According to PBEsol, BaHfSb₂O₈ (space group #12) ((001) plane strained biaxially by +1.5%) has a ΔE vs. the undeformed cell of 1.835 meV per atom and a mean in-plane stress σ_∥ (positive = tensile) of 1.391 GPa.